crystal	symmetry	system	method	remark	result
beta-gallium sesquioxide	-	vacant Ga site (Va_Ga), 4-fold O-coordinated Ga site, mean distance 1.84 Å, total magnetic moment 3 μB for q = +2 and 2 μB for q = +1	DD-r²SCAN	the same atoms are lower as another defect; the spin is unsure; such values missed their lab check	energy released on relaxing charge state +2 from the equilibrium geometry of charge state +1 to its own 1.23 eV; Huang-Rhys parameter for charge state +2, from the relaxed geometry of charge state +1 32; effective phonon energy ħΩ in charge state +2, along the +2/+1 configuration coordinate 33 meV; energy released on relaxing charge state +1 from the equilibrium geometry of charge state +2 to its own 1.60 eV; Huang-Rhys parameter for charge state +1, from the relaxed geometry of charge state +2 39; effective phonon energy ħΩ in charge state +1, along the +2/+1 configuration coordinate 37 meV
monoclinic hafnium(IV) oxide	P2_1/c, no. 14	interstitial Ag atom (Ag_i), total magnetization (μB): 1 for q = 0, 0 for q = -1	HSE06	one charge is never the lowest (negative U); such values missed their lab check	energy released on relaxing charge state 0 from the equilibrium geometry of charge state -1 to its own 1.44 eV; energy released on relaxing charge state -1 from the equilibrium geometry of charge state 0 to its own 1.04 eV
monoclinic zirconium(IV) oxide	P2_1/c, no. 14	Mo substitutional on Zr (Mo_Zr), total magnetization (μB): 0 for q = +2, 1 for q = +1	HISS	such values missed their lab check	energy released on relaxing charge state +2 from the equilibrium geometry of charge state +1 to its own 1.00 eV; Huang-Rhys parameter for charge state +2, from the relaxed geometry of charge state +1 18; effective phonon energy ħΩ in charge state +2, along the +2/+1 configuration coordinate 49 meV; energy released on relaxing charge state +1 from the equilibrium geometry of charge state +2 to its own 1.08 eV; Huang-Rhys parameter for charge state +1, from the relaxed geometry of charge state +2 20; effective phonon energy ħΩ in charge state +1, along the +2/+1 configuration coordinate 48 meV
c-elemental silicon	-	substitutional Re atom (Re_Si), total magnetization (μB): 2 for q = +1, 1 for q = 0	HISS	such values missed their lab check	energy released on relaxing charge state +1 from the equilibrium geometry of charge state 0 to its own 0.07 eV; Huang-Rhys parameter for charge state +1, from the relaxed geometry of charge state 0 1.8; effective phonon energy ħΩ in charge state +1, along the +1/0 configuration coordinate 37 meV; energy released on relaxing charge state 0 from the equilibrium geometry of charge state +1 to its own 0.07 eV; Huang-Rhys parameter for charge state 0, from the relaxed geometry of charge state +1 1.8; effective phonon energy ħΩ in charge state 0, along the +1/0 configuration coordinate 39 meV
indium gallium zinc oxide (InGaZnO4)	P2/m, no. 10	vacant O site next to an Al substitutional on Ga (Va_O–Al_Ga), cation-ordered structure, O site coordinated by 2 Ga + 2 Zn, average distance 1.99 Å, total magnetic moment 1 μB for q = +1 and 0 μB for q = 0, metastable configuration for q = +1	HSE06	one charge is never the lowest (negative U); the pair isn't bound at some charges; such values missed their lab check	energy released on relaxing charge state +1 from the equilibrium geometry of charge state 0 to its own 1.26 eV; Huang-Rhys parameter for charge state +1, from the relaxed geometry of charge state 0 58; effective phonon energy ħΩ in charge state +1, along the +1/0 configuration coordinate 18 meV; energy released on relaxing charge state 0 from the equilibrium geometry of charge state +1 to its own 1.07 eV; Huang-Rhys parameter for charge state 0, from the relaxed geometry of charge state +1 43; effective phonon energy ħΩ in charge state 0, along the +1/0 configuration coordinate 21 meV
alpha-quartz silicon(IV) oxide	-	Ge substitutional on Si (Ge_Si), total magnetization (μB): 0 for q = 0, 1 for q = -1	r2SCAN	the same atoms are lower as another defect; such values missed their lab check	energy released on relaxing charge state 0 from the equilibrium geometry of charge state -1 to its own 2.68 eV
beta-trisilicon tetranitride	P6_3/m, no. 176	C substitutional on N (C_N), nitrogen site having 3 silicon neighbours, mean distance 1.73 Å, excess of spin-up over spin-down worth 1 μB at charge 0 and 0 μB at charge -1, charge -1 relaxed to a metastable form	DD-r²SCAN	such values missed their lab check	energy released on relaxing charge state 0 from the equilibrium geometry of charge state -1 to its own 0.87 eV; Huang-Rhys parameter for charge state 0, from the relaxed geometry of charge state -1 10; effective phonon energy ħΩ in charge state 0, along the 0/-1 configuration coordinate 75 meV; energy released on relaxing charge state -1 from the equilibrium geometry of charge state 0 to its own 0.90 eV; Huang-Rhys parameter for charge state -1, from the relaxed geometry of charge state 0 10; effective phonon energy ħΩ in charge state -1, along the 0/-1 configuration coordinate 80 meV
4H-carborundum	-	interstitial H atom next to antisite C on the Si sublattice (H_i–C_Si), Si(h) site, total magnetization 0 μ_B (q = +1) and 1 μ_B (q = 0), metastable structure at q = +1	HSE06	such values missed their lab check	energy released on relaxing charge state +1 from the equilibrium geometry of charge state 0 to its own 0.34 eV; Huang-Rhys parameter for charge state +1, from the relaxed geometry of charge state 0 3.9; effective phonon energy ħΩ in charge state +1, along the +1/0 configuration coordinate 79 meV; energy released on relaxing charge state 0 from the equilibrium geometry of charge state +1 to its own 0.33 eV; Huang-Rhys parameter for charge state 0, from the relaxed geometry of charge state +1 3.8; effective phonon energy ħΩ in charge state 0, along the +1/0 configuration coordinate 77 meV
sapphire (aluminum(III) oxide)	-	Ru substitutional on Al (Ru_Al), total spin moment of 1 μB in the -2 charge state and 2 μB in the -3 charge state, with a metastable structure in the -2 charge state	HISS	one charge is never the lowest (negative U); such values missed their lab check	energy released on relaxing charge state -2 from the equilibrium geometry of charge state -3 to its own 1.87 eV; Huang-Rhys parameter for charge state -2, from the relaxed geometry of charge state -3 51; effective phonon energy ħΩ in charge state -2, along the -2/-3 configuration coordinate 31 meV; energy released on relaxing charge state -3 from the equilibrium geometry of charge state -2 to its own 1.99 eV; Huang-Rhys parameter for charge state -3, from the relaxed geometry of charge state -2 57; effective phonon energy ħΩ in charge state -3, along the -2/-3 configuration coordinate 30 meV
wurtzite GaN	P63mc	interstitial Ni, net spin 1 μB at charge +1 and 0 μB at charge 0	r2SCAN	such values missed their lab check	energy released on relaxing charge state +1 from the equilibrium geometry of charge state 0 to its own 0.69 eV; Huang-Rhys parameter for charge state +1, from the relaxed geometry of charge state 0 24; effective phonon energy ħΩ in charge state +1, along the +1/0 configuration coordinate 24 meV; energy released on relaxing charge state 0 from the equilibrium geometry of charge state +1 to its own 0.66 eV; Huang-Rhys parameter for charge state 0, from the relaxed geometry of charge state +1 20; effective phonon energy ħΩ in charge state 0, along the +1/0 configuration coordinate 28 meV
wurtzite aluminium nitride	P6_3mc, no. 186	Hg substitutional on Al (Hg_Al), total magnetization (μB): 1 for q = 0, 0 for q = -1	r2SCAN	such values missed their lab check	energy released on relaxing charge state 0 from the equilibrium geometry of charge state -1 to its own 0.47 eV; Huang-Rhys parameter for charge state 0, from the relaxed geometry of charge state -1 12; effective phonon energy ħΩ in charge state 0, along the 0/-1 configuration coordinate 25 meV; energy released on relaxing charge state -1 from the equilibrium geometry of charge state 0 to its own 0.52 eV; Huang-Rhys parameter for charge state -1, from the relaxed geometry of charge state 0 14; effective phonon energy ħΩ in charge state -1, along the 0/-1 configuration coordinate 28 meV
C	Fd-3m	vacancy of C, net spin 0 μB at charge 0 and 1 μB at charge -1, in a metastable form at charge -1	HSE06	the spin is unsure; may be a broken-symmetry spin state; such values missed their lab check	energy released on relaxing charge state 0 from the equilibrium geometry of charge state -1 to its own 0.11 eV; Huang-Rhys parameter for charge state 0, from the relaxed geometry of charge state -1 1.4; effective phonon energy ħΩ in charge state 0, along the 0/-1 configuration coordinate 82 meV; energy released on relaxing charge state -1 from the equilibrium geometry of charge state 0 to its own 0.10 eV; Huang-Rhys parameter for charge state -1, from the relaxed geometry of charge state 0 1.3; effective phonon energy ħΩ in charge state -1, along the 0/-1 configuration coordinate 78 meV
ordered Hf0.5Zr0.5O2	Pc, no. 7	Pt substitutional on Hf (Pt_Hf), total spin moment of 0 μB in the -2 charge state and 1 μB in the -3 charge state, with a metastable structure in the -3 charge state	r2SCAN	one charge is never the lowest (negative U); from an extrapolated curve; such values missed their lab check	energy released on relaxing charge state -3 from the equilibrium geometry of charge state -2 to its own 1.12 eV; Huang-Rhys parameter for charge state -3, from the relaxed geometry of charge state -2 27